Computed values

We ran HSE06+D3 on trigonal Mg$_{2}$Ga$_{2}$Te$_{5}$ (P$\bar{3}$m1) and found that its computed min. direct gap is 0.97 eV, its computed band gap with SOC is 0.59 eV, its density ρ is 5.42 g/cm^3 and its energy relative to competing phases is 20 meV/atom. We ran DD-RSH-CAM with spin-orbit coupling on YP3O9 (Cc) and found that its computed electronic band gap is 10.68 eV. When monoclinic Ta$_{3}$C (C2/m) is calculated with DFT-r2SCAN, the enthalpy of formation is -0.44 eV atom⁻¹. When Li2HgSBr2 (Cmc21, #36) is calculated with HSE06+D3, the enthalpy of formation is -1.20 eV atom⁻¹. We ran DFT-r2SCAN on Bi2O2S (Pnnm) and found that its computed min. direct gap is 1.64 eV. We ran DFT-r2SCAN on orthorhombic BaDy$_{2}$O$_{4}$ (Pnma) and found that its density ρ is 8.04 g/cm^3 and its energy relative to competing phases is -26 meV/atom. When the (332) surface of Hf4NiGa (P4/mcc) is calculated with DFT-r2SCAN, the WF is 4.08 eV. When trigonal CrNi$_{15}$Si$_{24}$ (P3m1) is calculated with DFT-r2SCAN, the density ρ is 5.14 g/cm^3, the energy relative to competing phases is 53 meV/atom, the cohesive energy per atom is 4.97 eV atom⁻¹ and the total density of states (TDOS) at E$_{F}$ is 0.30 per eV per atom. We ran DFT-r2SCAN on a (010) slab of orthorhombic ScSnH (Cmcm) and found that its surface energy per unit area is 0.71 J/m^2. When Pd in an interstitial position in cubic Mg$_{3}$ZnTe$_{4}$ (P$\bar{4}$3m) is calculated with r²SCAN+rVV10, the E$_{b}$ of one added Pd atom is -0.69 eV, the partial atomic volume of a single added Pd atom is 7.7 Å³ and the change in total magnetic moment of the cell on adding one Pd atom is 0.00 μB. We ran r²SCAN+rVV10 on ZnGaGeAs3 (Cm) and found that its density ρ is 5.35 g/cm^3, its energy relative to competing phases is 13 meV/atom and its cohesive energy per atom is 3.27 eV atom⁻¹. When Cu8AgAl27As18Se18 (P-4m2) is calculated with r²SCANh, the computed band gap with SOC is 1.99 eV, the density ρ is 4.25 g/cm^3 and the energy relative to competing phases is 14 meV/atom. When the (101) surface of CaCu4Al8 (I4/mmm) is calculated with DFT-r2SCAN, the surface energy per unit area is 1.22 J/m^2. When hexagonal Nd$_{5}$Sb$_{3}$ (P6$_{3}$/mcm) is calculated with DFT-r2SCAN (remark: 4f moments left out; the magnetic order is undecided), the maximum local moment m$_{max}$ is 0.21 μB, the volume magnetization μ$_{0M}$ is 0.05 T, the magnitude of the spin polarisation of the Fermi-level density of states is 12 % and the energy change from FM to the most stable non-FM ordering is 1 meV per magnetic atom. We ran r²SCAN+rVV10 on spinel MgIn$_{2}$Se$_{4}$ and found that its volume per atom is 25.7 Å3/atom. We ran DFT-HSE06 on Na2TeO3 (P21/c) and found that its computed min. direct gap is 4.37 eV and its computed band gap with SOC is 4.30 eV.